Computed values

With ωB97M-V/SMD//B3LYP-D4, we obtain for the wet-etch reaction in which liquid water breaks the Ge-Ge bond of germanium modeled as a Ge(GeH3)(OH)2-GeH3 cluster (no further explicit waters, etchant at 1 mol/L, direct path with no adduct) (remark: this method missed its lab check; ωB97M-V's barriers for Ge and SiGe are far above those from measured etch rates) a free energy of activation ΔG_act (25 °C, max. rise from reactants or any prior minimum) of 163.2 kJ mol⁻¹ and a decadic logarithm of the Eyring–Polanyi rate per bond in s⁻¹ at 25 °C in neat water of -15.8.

Calculations on the aqueous oxidation of the Si-Si bond of Si(OH)2-Si on an edge of a ten-atom cage cut from silicon and capped with H, as on a (100) face (a cluster model of silicon) by H2O2 with NH3 (3 further explicit waters, etchant at 1 mol/L, its parts already together, multistep oxidation) with PBE0-D3(BJ)/SMD//B3LYP-D4 (remark: this method missed its lab check) yield a free energy of activation ΔG_act (25 °C, max. rise from reactants or any prior minimum) of 45.7 kJ mol⁻¹ and a log10 of the reaction rate per bond in 1/s from the Eyring equation at 25 °C with the preassociated etchant complex at 1 M of 4.8.

With LC-ωPBE-D3(BJ)/SMD//B3LYP-D4, we obtain for In-N bond breaking by H3PO4(aq) in InN modeled as an In(OH)F(H2O)-NHIn(OH)2(H2O) cluster (3 added explicit waters, c(etchant) = 1 mol/L, via initial addition of the new group to the metal) (remark: this method missed its lab check; the metal has fewer neighbors than in many solids, so may react far more easily than its film; the metal may hold too few waters; ωB97M-V's barriers on metals are below measured ones; forms with a further bridge, which can be much lower, were left out) a free energy of activation ΔG_act (25 °C, max. rise from reactants or any prior minimum, even off-path) of 78.3 kJ mol⁻¹ and a log10 of the per-bond transition state theory rate in s⁻¹ at 25 °C in 1 M etchant of -0.9.

With LC-ωPBE-D3(BJ)/SMD//B3LYP-D4, we obtain for the attack of HF on Sn(OH)3-OSn(OH)2CH3 (a cluster representing a tin-oxo resist) that breaks the Sn–O bond in water (3 additional explicit water molecules, 1 M etchant, alternative to the lowest pathway found, incoming group binds to the metal first) (remark: this method missed its lab check; the metal has fewer neighbors than in many solids, so may react far more easily than its film; the metal may hold too few waters; ωB97M-V's barriers on metals are below measured ones; forms with a further bridge, which can be much lower, were left out) a free energy of activation ΔG_act (25 °C, max. rise from reactants or any prior minimum) of 36.9 kJ mol⁻¹.

Calculations on the aqueous cleavage of the Si-O bond of Si(OH)3-OSO2OH (a cluster model of SiO2 in sulfuric acid) by H3PO4 with H3O⁺ (3 extra explicit H2O, [preassociated etchant] = 1 M, associative mechanism) with ωB97M-V/SMD//B3LYP-D4 (remark: this method missed its lab check) yield a free energy of activation ΔG_act (25 °C, max. rise from reactants or any prior minimum) of 41.3 kJ mol⁻¹ and a log10 of the reaction rate per bond in 1/s from the Eyring equation at 25 °C with the preassociated etchant complex at 1 M of 5.6.

Calculations on Si–O bond scission by the HF2⁻ ion in water for the SiH(OSiH3)2–OSiH3 cluster model of hydrogen silsesquioxane (HSQ) (3 added explicit waters, c(etchant) = 1 mol/L, associative path instead of the lowest path located) with LC-ωPBE-D3(BJ)/SMD//B3LYP-D4 (remark: this method missed its lab check; rough, as a constrained structure stands in for a saddle) yield a free energy of activation ΔG_act (25 °C, max. rise from reactants or any prior minimum) of 56.2 kJ mol⁻¹.

Calculations on the Si-H bond of SiH3-H broken by aqueous HF2⁻ in the presence of NH4⁺ (3 extra explicit H2O, [preassociated etchant] = 1 M, associative mechanism) with DLPNO-CCSD(T)/CBS//B3LYP-D4 plus ωB97M-V/SMD solvation (remark: this method missed its lab check) yield a free energy of activation ΔG_act (25 °C, max. rise from reactants or any prior minimum) of 80.4 kJ mol⁻¹ and a log10 of the reaction rate per bond in 1/s from the Eyring equation at 25 °C with the preassociated etchant complex at 1 M of -1.3.

With r²SCAN-D4/SMD//B3LYP-D4, we obtain for the aqueous Si(OH)2F-CH2SiH3 + NH2O⁻ reaction (Si-C bond broken, SiC or SiCO cluster model) (3 further explicit waters, etchant at 1 mol/L, a second alternative to the lowest path found, direct path with no adduct) (remark: this method missed its lab check) a free energy of activation ΔG_act (25 °C, max. rise from reactants or any prior minimum) of 136.4 kJ mol⁻¹.

With ωB97M-V/SMD//B3LYP-D4, we obtain for the aqueous cleavage of the Si-N bond of SiF3-N(CH3)SiH3 (a cluster model of SiCN) by OH⁻ (3 further explicit waters, etchant at 1 mol/L, associative path) (remark: this method missed its lab check; ωB97M-V's Si-N barriers are far below those from measured etch rates) a free energy of activation ΔG_act (25 °C, max. rise from reactants or any prior minimum) of 49.0 kJ mol⁻¹ and a log10 of the per-bond transition state theory rate in s⁻¹ at 25 °C in 1 M etchant of 4.2.

With r²SCAN-D4/SMD//B3LYP-D4, we obtain for the wet-etch step in which H3PO4 and H3O⁺ in water jointly break the Si-O bond of the SiO2 cluster model Si(OH)2F-OSiH3 (1 M pre-complexed etchant, +3 explicit H2O, associative route, alternative to the lowest route found) (remark: this method missed its lab check) a free energy of activation ΔG_act (25 °C, max. rise from reactants or any prior minimum) of 66.9 kJ mol⁻¹.

Calculations on Al-P bond breaking by HBr(aq) in AlP modeled as an Al(OH)2(H2O)-PH2 cluster (1 M pre-complexed etchant, +3 explicit H2O, new metal-ligand bond forms first) with PBE0-D3(BJ)/SMD//B3LYP-D4 (remark: this method missed its lab check; the metal has fewer neighbors than in many solids, so may react far more easily than its film; the metal may hold too few waters; ωB97M-V's barriers on metals are below measured ones) yield a free energy of activation ΔG_act (25 °C, max. rise from reactants or any prior minimum) of 35.2 kJ mol⁻¹ and a log10 of the reaction rate per bond in 1/s from the Eyring equation at 25 °C with the preassociated etchant complex at 1 M of 6.6.

With ωB97M-V/SMD//B3LYP-D4, we obtain for the aqueous cleavage of the Ge-Si bond of Ge(OH)2-Si on an edge of a ten-atom cage cut from silicon and capped with H, as on a (100) face, with Si elsewhere (a cluster model of SiGe) by HF (3 further explicit waters, etchant at 1 mol/L, a second alternative to the lowest path found, direct path with no adduct) (remark: this method missed its lab check; ωB97M-V's barriers for Ge and SiGe are far above those from measured etch rates) a free energy of activation ΔG_act (25 °C, max. rise from reactants or any prior minimum) of 133.0 kJ mol⁻¹.

Calculations on the aqueous cleavage of the Ti-N bond of TiF3-NH2 (a cluster model of the oxidised surface of a nitride of Ti) by water (3 further explicit waters, in pure water, hydrolysis) with DLPNO-CCSD(T)/CBS//B3LYP-D4 plus ωB97M-V/SMD solvation (remark: this method missed its lab check; the metal has fewer neighbors than in many solids, so may react far more easily than its film; the metal may hold too few waters; ωB97M-V's barriers on metals are below measured ones) yield a free energy of activation ΔG_act (25 °C, max. rise from reactants or any prior minimum) of 51.7 kJ mol⁻¹ and a decadic logarithm of the Eyring–Polanyi rate per bond in s⁻¹ at 25 °C in neat water of 3.7.

Calculations on HF/H3PO4-induced Si–N scission in Si(CH3)3-NHSiH3 (a cluster mimicking SiCN) in aqueous medium (3 extra explicit H2O, [preassociated etchant] = 1 M, direct route, no adduct) with LC-ωPBE-D3(BJ)/SMD//B3LYP-D4 (remark: this method missed its lab check; a lower path may exist; ωB97M-V's Si-N barriers are far below those from measured etch rates) yield a free energy of activation ΔG_act (25 °C, max. rise from reactants or any prior minimum) of 34.5 kJ mol⁻¹ and a log10 of the reaction rate per bond in 1/s from the Eyring equation at 25 °C with the preassociated etchant complex at 1 M of 6.7.

Calculations on the aqueous reaction of water with the SiGe model cluster GeH2F-SiH3 that breaks the Ge–Si bond (alt. to lowest path found, associative mechanism, pure H₂O, 3 additional explicit H₂O) with r²SCAN-D4/SMD//B3LYP-D4 (remark: this method missed its lab check; rough, as a constrained structure stands in for a saddle; ωB97M-V's barriers for Ge and SiGe are far above those from measured etch rates) yield a free energy of activation ΔG_act (25 °C, max. rise from reactants or any prior minimum) of 153.9 kJ mol⁻¹.

Calculations on the two-HF aqueous cleavage of the Si-O bond in the SiO_xN_y model cluster Si(NH2)2(OH)-OSiH3 (3 extra explicit H2O, [preassociated etchant] = 1 M, associative mechanism) with ωB97M-V/SMD//B3LYP-D4 (remark: this method missed its lab check; probably overstates the barrier, as another protonated group would leave first) yield a free energy of activation ΔG_act (25 °C, max. rise from reactants or any prior minimum, even off-path) of 86.5 kJ mol⁻¹ and a log10 of the reaction rate per bond in 1/s from the Eyring equation at 25 °C with the preassociated etchant complex at 1 M of -2.4.

With LC-ωPBE-D3(BJ)/SMD//B3LYP-D4, we obtain for Al-Sb bond breaking by HF(aq) in AlSb modeled as an AlCl2(H2O)-SbH2 cluster (3 added explicit waters, c(etchant) = 1 mol/L, via initial addition of the new group to the metal) (remark: this method missed its lab check; the metal has fewer neighbors than in many solids, so may react far more easily than its film; the metal may hold too few waters; ωB97M-V's barriers on metals are below measured ones) a free energy of activation ΔG_act (25 °C, max. rise from reactants or any prior minimum) of 40.6 kJ mol⁻¹ and a log10 of the per-bond transition state theory rate in s⁻¹ at 25 °C in 1 M etchant of 5.7.

Calculations on HF/H3O⁺-mediated Hf–O bond cleavage in Hf(OH)3–OTi(OH)3 in water, a cluster model of doped or mixed HfO2 (1 M pre-complexed etchant, +3 explicit H2O, new metal-ligand bond forms first) with ωB97M-V/C-PCM//B3LYP-D4 (remark: this method missed its lab check; the metal has fewer neighbors than in many solids, so may react far more easily than its film; the metal may hold too few waters; ωB97M-V's barriers on metals are below measured ones; forms with a further bridge, which can be much lower, were left out) yield a free energy of activation ΔG_act (25 °C, max. rise from reactants or any prior minimum) of 81.5 kJ mol⁻¹ and a log10 of the reaction rate per bond in 1/s from the Eyring equation at 25 °C with the preassociated etchant complex at 1 M of -1.5.

With r²SCAN-D4/SMD//B3LYP-D4, we obtain for the aqueous cleavage of the Si-N bond of Si(OH)3-NHSi(NH2)3 (a cluster model of silicon nitride) by acid hydrolysis with H3O⁺ (3 further explicit waters, etchant at 1 mol/L, associative path) (remark: this method missed its lab check; ωB97M-V's Si-N barriers are far below those from measured etch rates) a free energy of activation ΔG_act (25 °C, max. rise from reactants or any prior minimum) of 55.3 kJ mol⁻¹ and a log10 of the per-bond transition state theory rate in s⁻¹ at 25 °C in 1 M etchant of 3.1.

Calculations on the aqueous cleavage of the Si-Si bond of SiH2-SiH2 in the ring SiH2(SiH2)5 (a cluster model of amorphous silicon) by F⁻ (3 added explicit waters, c(etchant) = 1 mol/L, associative path instead of the lowest path located) with LC-ωPBE-D3(BJ)/SMD//B3LYP-D4 (remark: this method missed its lab check; rough, as a constrained structure stands in for a saddle) yield a free energy of activation ΔG_act (25 °C, max. rise from reactants or any prior minimum) of 116.0 kJ mol⁻¹.

With ωB97M-V/C-PCM//B3LYP-D4, we obtain for the aqueous cleavage of the Si-O bond of Si(OH)3-OTi(OH)3 (a cluster model of a silicate of Ti) by water (helped by H3PO4) (3 further explicit waters, etchant at 1 mol/L, associative path) (remark: this method missed its lab check; the metal has fewer neighbors than in many solids, so may react far more easily than its film; the metal may hold too few waters; forms with a further bridge, which can be much lower, were left out) a free energy of activation ΔG_act (25 °C, max. rise from reactants or any prior minimum) of 77.7 kJ mol⁻¹ and a log10 of the per-bond transition state theory rate in s⁻¹ at 25 °C in 1 M etchant of -0.8.

With r²SCAN-D4/SMD//B3LYP-D4, we obtain for the aqueous Si-Si bond oxidation reaction SiH(SiH3)(OH)-SiH3 + H2SO5 (cluster model of silicon) (microsolvated by 3 additional waters, 1 M etchant with its components preassociated, oxidation via a stepwise route) (remark: this method missed its lab check) a free energy of activation ΔG_act (25 °C, max. rise from reactants or any prior minimum) of 58.2 kJ mol⁻¹ and a log10 of the reaction rate per bond in 1/s from the Eyring equation at 25 °C with the preassociated etchant complex at 1 M of 2.6.

With ωB97M-V/SMD//B3LYP-D4, we obtain for the aqueous-phase HF2⁻ + Ge(OGeH3)(GeH3)2-GeH3 step cleaving the Ge-Ge bond (cluster representation of germanium with native oxide) (3 added explicit waters, c(etchant) = 1 mol/L, associative path instead of the lowest path located) (remark: this method missed its lab check; rough, as a constrained structure stands in for a saddle; ωB97M-V's barriers for Ge and SiGe are far above those from measured etch rates) a free energy of activation ΔG_act (25 °C, max. rise from reactants or any prior minimum) of 123.5 kJ mol⁻¹.

With ωB97M-V/C-PCM//B3LYP-D4, we obtain for the aqueous cleavage of the Ge-Ge bond of Ge(OGeH3)2(GeH3)-GeH3 (a cluster model of germanium under its native oxide) by F⁻ (3 additional explicit water molecules, 1 M etchant, direct pathway without adduct formation) (remark: this method missed its lab check; ωB97M-V's barriers for Ge and SiGe are far above those from measured etch rates) a free energy of activation ΔG_act (25 °C, max. rise from reactants or any prior minimum) of 113.4 kJ mol⁻¹ and a log10 of the per-bond transition state theory rate in s⁻¹ at 25 °C in 1 M etchant of -7.1.

With r²SCAN-D4/SMD//B3LYP-D4, we obtain for the aqueous-phase reaction Ge(SiH3)3-OH + OH⁻ breaking the Ge-O bond (cluster model of SiGe) (plus 3 explicit H2O, etchant conc. 1 M, proceeding associatively) (remark: this method missed its lab check) a free energy of activation ΔG_act (25 °C, max. rise from reactants or any prior minimum) of 26.3 kJ mol⁻¹ and a log10 of the per-bond transition state theory rate in s⁻¹ at 25 °C in 1 M etchant of 8.2.

With ωB97M-V/C-PCM//B3LYP-D4, we obtain for Ge-Si bond oxidation in an aqueous medium with ClO⁻ as the oxidant (SiGe represented by a Ge(SiH3)3-SiH3 cluster) (explicit solvation by 3 extra waters, 1 molar etchant, oxidation in more than one elementary step) (remark: this method missed its lab check; only the oxidant's O transfer was searched, and its Cl transfer may be much faster; ωB97M-V's barriers for Ge and SiGe are far above those from measured etch rates) a free energy of activation ΔG_act (25 °C, max. rise from reactants or any prior minimum) of 50.1 kJ mol⁻¹ and a log10 of the per-bond transition state theory rate in s⁻¹ at 25 °C in 1 M etchant of 4.0.

With DLPNO-CCSD(T)/CBS//B3LYP-D4 plus ωB97M-V/SMD solvation, we obtain for the aqueous-phase F⁻ attack that cleaves the Si–N bond of the SiN_x model cluster Si(NH2)2(OH)-NHSiH3 (plus 2 explicit H2O, etchant conc. 1 M, proceeding associatively) (remark: this method missed its lab check; ωB97M-V's Si-N barriers are far below those from measured etch rates) a free energy of activation ΔG_act (25 °C, max. rise from reactants or any prior minimum) of 64.4 kJ mol⁻¹ and a log10 of the per-bond transition state theory rate in s⁻¹ at 25 °C in 1 M etchant of 1.5.

With ωB97M-V/C-PCM//B3LYP-D4, we obtain for Si-N bond breaking by 2 HF (aqueous, Si3N4 cluster model Si(NH2)(OH)2-N(SiH3)2) (3 extra explicit H2O, [preassociated etchant] = 1 M, associative mechanism) (remark: this method missed its lab check; probably overstates the barrier, as another protonated group would leave first; ωB97M-V's Si-N barriers are far below those from measured etch rates) a free energy of activation ΔG_act (25 °C, max. rise from reactants or any prior minimum) of 38.3 kJ mol⁻¹ and a log10 of the reaction rate per bond in 1/s from the Eyring equation at 25 °C with the preassociated etchant complex at 1 M of 6.1.

With PBE0-D3(BJ)/SMD//B3LYP-D4, we obtain for the aqueous cleavage of the B-N bond of B(NH2)(OH)-NHB(NH2)2 (a cluster model of boron nitride) by water (associative route in pure H₂O, 3 explicit waters in addition to the reactants) (remark: this method missed its lab check) a free energy of activation ΔG_act (25 °C, max. rise from reactants or any prior minimum) of 73.4 kJ mol⁻¹ and a decadic logarithm of the Eyring–Polanyi rate per bond in s⁻¹ at 25 °C in neat water of -0.1.

With ωB97M-V/SMD//B3LYP-D4, we obtain for Si-N bond breaking by 2 HF (aqueous, Si3N4 cluster model Si(NHSiH3)(OH)2-NHSiH3) (3 extra explicit H2O, [preassociated etchant] = 1 M, associative mechanism) (remark: this method missed its lab check; ωB97M-V's Si-N barriers are far below those from measured etch rates) a free energy of activation ΔG_act (25 °C, max. rise from reactants or any prior minimum) of 43.5 kJ mol⁻¹ and a log10 of the reaction rate per bond in 1/s from the Eyring equation at 25 °C with the preassociated etchant complex at 1 M of 5.2.

With ωB97M-V/SMD//B3LYP-D4, we obtain for the wet-etch step in which HF and H3O⁺ in water jointly break the Y-O bond of the Y2O3 cluster model YF2(H2O)-OY(OH)2(H2O) (1 M pre-complexed etchant, +3 explicit H2O, new metal-ligand bond forms first) (remark: this method missed its lab check; the metal has fewer neighbors than in many solids, so may react far more easily than its film; the metal may hold too few waters; ωB97M-V's barriers on metals are below measured ones; forms with a further bridge, which can be much lower, were left out) a free energy of activation ΔG_act (25 °C, max. rise from reactants or any prior minimum) of 47.5 kJ mol⁻¹ and a log10 of the reaction rate per bond in 1/s from the Eyring equation at 25 °C with the preassociated etchant complex at 1 M of 4.5.

Calculations on Si-C scission of SiF3-CH2OH by F⁻ in water, modelling a low-k film before or after plasma exposure (plus 3 explicit H2O, etchant conc. 1 M, proceeding associatively) with LC-ωPBE-D3(BJ)/SMD//B3LYP-D4 (remark: this method missed its lab check) yield a free energy of activation ΔG_act (25 °C, max. rise from reactants or any prior minimum) of 123.6 kJ mol⁻¹ and a log10 of the per-bond transition state theory rate in s⁻¹ at 25 °C in 1 M etchant of -8.9.